Calculated properties

| Crystal | Functional | Al-C distance (reacting bond in the first reactant) [Å] | Al-C Mayer bond order (reacting bond in the first reactant) | Hirshfeld charge on the Al in the first reactant [e] | H-N distance (reacting bond in the second reactant) [Å] | H-N Mayer bond order (reacting bond in the second reactant) |
|---|---|---|---|---|---|---|
| gas-phase reaction AlH(CH3)2 + (CH3)3CNH2 → AlH((CH3)3CNH)(CH3) + CH4 | ωB97X-D3(BJ) | 1.95 | 1.06 | 0.55 | 1.02 | 0.99 |